First-principles data

DFT (r2SCAN) gives orthorhombic Rh₂Ta (space group No. 63) (biaxially strained by -1.2% in the (010) plane) (remark: without LO-TO splitting) a maximum zone-center phonon frequency (no LO-TO splitting) of 236 cm⁻¹.